Calculated properties

* C16H14Cl2N2 in P-1: r²SCAN+rVV10 occupation n_3p per Cl atom 5.1, occupied Cl 3p band center relative to the valence band maximum -3.89 eV